Relaxed structures from a DFT study of the aqueous cleavage of the Ga-N bond of Ga(OH)2(H2O)-NHGa(OH)2(H2O) (a cluster model of GaN) by oxalic acid; 3 further explicit waters

They can include metastable forms and fragments. Learned potentials proposed many of the starting structures.

An intermediate (2 C, 2 Ga, 17 H, 1 N and 13 O atoms, singlet), relaxed in B3LYP-D4 in a continuum of water:
35
pbc="F F F"
O 0.175 1.27 -3.132
Ga 0.602 -0.215 -2.108
O 0.766 -1.891 -2.894
O 2.222 0.03 -1.184
N -0.852 -0.298 -0.805
Ga -0.492 -0.152 1.157
O 1.49 -0.557 1.191
O -0.73 -2.214 1.357
O -0.049 1.821 0.961
O -2.42 0.189 1.557
C -2.701 0.339 2.803
O -3.819 0.557 3.266
C -1.462 0.218 3.751
O -0.357 -0.019 3.138
O -1.595 0.345 4.967
O 2.489 2.305 0.273
O 0.253 -3.504 -0.735
O -0.882 2.992 -1.295
H 0.915 1.594 -3.666
H 0.098 -2.046 -3.579
H 1.704 -1.453 1.494
H 2.977 -0.412 -1.601
H -1.517 0.446 -1.036
H 1.921 -0.428 0.279
H -1.658 -2.481 1.455
H -1.363 -1.172 -0.964
H -0.473 2.253 0.163
H 0.457 -2.961 -1.543
H -0.508 2.434 -2.028
H 2.505 1.557 -0.374
H 2.506 3.112 -0.265
H 0.924 2.014 0.826
H 1.073 -3.978 -0.531
H -1.835 3.035 -1.468
H -0.365 -2.728 0.571

An intermediate (2 C, 2 Ga, 17 H, 1 N and 13 O atoms, singlet), relaxed in B3LYP-D4 in a continuum of water:
35
pbc="F F F"
O 0.671 -2.838 -0.358
Ga -1.046 -1.95 -0.41
O -1.59 -1.508 1.307
O -2.258 -3.099 -1.179
N -0.715 -0.268 -1.327
Ga 0.378 1.074 -0.281
O 1.297 2.485 0.923
O 1.802 1.053 -1.534
O -0.552 2.72 -1.145
O 1.724 -2.752 1.966
C 1.999 -1.737 2.671
O 2.494 -1.746 3.812
C 1.686 -0.333 2.044
O 1.976 0.694 2.687
O 1.149 -0.356 0.891
O 2.379 -1.537 -1.877
O -1.167 1.107 1.145
O -3.073 2.566 -0.226
H 1.094 -2.753 0.578
H -2.461 -1.872 1.524
H -1.969 -3.393 -2.056
H -0.438 2.746 -2.11
H -0.246 -0.44 -2.222
H 1.601 1.964 1.729
H 2.565 1.562 -1.224
H -1.619 0.15 -1.566
H -1.528 2.77 -0.968
H 0.692 3.174 1.244
H 2.298 -1.72 -2.825
H 2.206 -0.553 -1.777
H -1.435 0.158 1.332
H 1.325 -2.38 -0.979
H -1.974 1.564 0.815
H -3.75 2.095 -0.739
H -3.518 3.35 0.135

The products' complex (2 C, 2 Ga, 17 H, 1 N and 13 O atoms, singlet), relaxed in B3LYP-D4 in a continuum of water:
35
pbc="F F F"
O 0.327 -1.819 1.406
Ga -0.956 -2.619 0.321
O -0.985 -1.852 -1.373
O -0.86 -4.462 0.306
N -2.722 -2.238 1.156
Ga 0.106 1.613 -0.158
O -0.508 3.033 1.309
O 0.561 0.215 -1.532
O 1.558 2.752 -0.547
O -1.224 2.432 -1.414
C -2.412 1.95 -1.337
O -3.376 2.29 -2.021
C -2.572 0.832 -0.257
O -1.508 0.588 0.415
O -3.652 0.253 -0.109
O 3.561 1.349 0.426
O 3.071 -0.711 -1.28
O 1.064 0.634 1.316
H 1.002 -2.446 1.703
H -0.821 -2.507 -2.067
H -0.887 2.636 2.111
H -0.042 -0.601 -1.5
H -3.156 -1.382 0.763
H 0.226 3.592 1.612
H 1.496 -0.127 -1.468
H -3.378 -3.013 1.015
H -2.635 -2.097 2.168
H -0.027 -4.774 -0.075
H 1.608 2.944 -1.495
H 2.946 2.024 0.011
H 4.3 1.83 0.826
H 3.444 -0.008 -0.697
H 3.586 -0.665 -2.1
H 2.041 0.715 1.218
H 0.823 -0.358 1.347

The reactants' complex (2 C, 2 Ga, 17 H, 1 N and 13 O atoms, singlet), relaxed in B3LYP-D4 in a continuum of water:
35
pbc="F F F"
O -0.813 -2.151 1.381
Ga -1.483 -1.349 -0.383
O -2.83 -2.595 -0.384
O -2.081 -0.599 -2.266
N -1.536 0.495 0.262
Ga -0.276 1.792 -0.533
O 1.472 1.412 -0.019
O -0.516 1.507 -2.374
O -0.686 3.538 -0.128
O 2.323 2.059 2.228
C 1.789 1.439 3.248
O 2.172 1.614 4.399
C 0.619 0.481 2.96
O 0.932 -0.715 2.674
O -0.53 0.951 3.046
O 1.075 -0.484 -3.213
O 0.229 -1.837 -1.15
O 2.263 -1.297 0.397
H -1.535 -2.434 1.964
H -3.437 -2.459 -1.126
H -1.57 0.236 -2.49
H -1.951 -1.215 -3.005
H -2.48 0.86 0.096
H 1.744 0.479 -0.118
H -0.675 2.317 -2.882
H -1.4 0.519 1.282
H -0.447 3.759 0.784
H 1.923 1.787 1.282
H 0.551 0.343 -3.038
H 0.772 -0.805 -4.076
H 1.014 -1.739 -0.527
H -0.183 -1.591 1.943
H 0.505 -1.359 -2
H 1.967 -1.145 1.327
H 3.08 -1.815 0.436
